Computed values

calcium iron oxide (Ca4FeO5) in I4/m
functional: TASK
maximum local spin moment: 3.732 Bohr magnetons

rubidium cobalt fluoride (Rb2CoF4) in I4/mmm, (001) face, thickness t = 6.8 Å
functional: HSE06
maximum local spin moment: 2.771 Bohr magnetons

sodium ruthenium fluoride (NaRuF6) in C2
functional: HSE06
maximum local spin moment: 2.282 Bohr magnetons

zirconium monotelluride, neutral tellurium vacancy (VTe) in a sheet, simulation box of 36 atoms
functional: r²SCAN+D3(BJ)-ATM
maximum local spin moment: 0.000 Bohr magnetons